DFT results

Zr(NEtMe)4 adsorbed on GaN(0001), with OH on three in four of the top Ga atoms and H2O on the rest (coverage 0.95 per nm², reacted: ZrC12H34N4 (with H2 from the surface, on O)) was studied in rev-vdW-DF2//r²SCAN+rVV10 (remark: not checked against measurements; the slab has an unscreened polarization field; the surface is metastable, as it has a lower form; other products may be lower), where its reactive adsorption energy from the gas (negative if exothermic) equals -1.80 eV.